PBEsol predicts that Sr2MgB2S6 [C2/m] has a formation energy of -1.2 eV per atom.

PBE gives Re2WMoO12 [P4mm] a formation energy of -1.8 eV per atom.

PBE+D3 predicts that In2Ga2SSe3 [P3m1] (remark: doubtful: it includes the strain energy of another functional's geometry) has a formation energy of -0.6 eV per atom.

LDA predicts that InGa2P3 [I-4m2] (remark: doubtful: it includes the strain energy of another functional's geometry) has a formation energy of -0.3 eV per atom.

PBE gives Fe3Co2Ni3 [P-4m2] (remark: doubtful: it includes the strain energy of another functional's geometry) a formation energy of 0.0 eV per atom.

MACE-MPA-0 (machine-learned potential) gives GeSn3O8 [P-4m2] a formation energy of -1.4 eV per atom.

PET-OMAD-S (machine-learned potential) gives Al5PAs3Sb [Cm] a formation energy of -0.4 eV per atom.

PET-OMat-S (machine-learned potential) gives MnSiSb2 [P3m1] a formation energy of 0.3 eV per atom.